Calculated properties

Crystal & Space group & System & Method & Remark & Energy of formation [eV] \\
\hline
hexagonal Sc$_2$PdGa$_3$ & P6$_3$/mmc & neutral H interstitial defect (H$_\text{i}$), 36-atom supercell, elemental reference states & r²SCAN & - & 0.36 \\
hexagonal BaCeN$_2$ & P6$_3$/mmc & neutral Ce antisite on the Ba site (Ce$_\text{Ba}$), 32-atom supercell, elemental reference states & MACE-MPA-0 (machine-learned potential) & - & -1.57 \\
rhombohedral Ga$_2$Al$_5$Sb$_7$ & R3m & neutral Al-site vacancy (V$_\text{Al}$) (site 4 of 5), 42-atom supercell, elemental reference states & PET-MAD-S 1.6+D3(BJ) (machine-learned potential) & - & 2.77 \\
cubic ZrTa$_2$ & Fd-3m & neutral Zr antisite on the Ta site (Zr$_\text{Ta}$), 24-atom supercell, Zr-rich conditions & LDA & doubtful: it includes the strain energy of another functional's geometry & 0.44 \\
cubic Ti$_6$PdAu & Pm-3 & neutral Ti-site vacancy (V$_\text{Ti}$), 32-atom supercell, elemental reference states & r²SCAN+SOC & doubtful: it includes the strain energy of another functional's geometry & 2.46 \\
orthorhombic NbMoN$_2$ & Pmma & neutral N-site vacancy (V$_\text{N}$) (next to 4 Mo and 2 Nb), 32-atom supercell, elemental reference states & HSE06 & doubtful: it includes the strain energy of another functional's geometry & 2.28 \\
orthorhombic HfAgZn$_{14}$ & Amm2 & neutral Zn-site vacancy (V$_\text{Zn}$) (next to 14 Zn), 32-atom supercell, elemental reference states & PET-OMAD-S (machine-learned potential) & - & 0.21 \\
tetragonal Y$_2$Ni$_4$CuAs$_3$ & P-4m2 & neutral Ni-site vacancy (V$_\text{Ni}$) (site 2 of 3), 30-atom supercell, elemental reference states & PET-OMat-S (machine-learned potential) & - & 0.65 \\
ScNiAl & P31m & neutral Ni vacancy (9-fold site), 27-atom cell, from the pure elements & LDA & doubtful: it includes the strain energy of another functional's geometry & 1.61 \\
Ag2Al & P-62m & neutral Al interstitial, 27-atom cell, Al-rich & HSE06 & doubtful: it includes the strain energy of another functional's geometry & 3.45 \\
tetragonal La$_2$Pt$_3$Zn$_4$In & P-4m2 & neutral In antisite on the La site (In$_\text{La}$), 30-atom supercell, elemental reference states & r²SCAN+D3(BJ)-ATM & doubtful: it includes the strain energy of another functional's geometry & 2.52 \\
monoclinic Pb$_5$Sn$_3$SeTe$_7$ & Cm & neutral Pb-site vacancy (V$_\text{Pb}$) (site 2 of 5), 48-atom supercell, elemental reference states & r²SCAN & - & 1.54 \\